Calculated properties

According to DFT-LDA, Ti2PdPtGeSi (P-4m2) ((2+2) SL) has an atomic volume of 16.5 A^3/atom.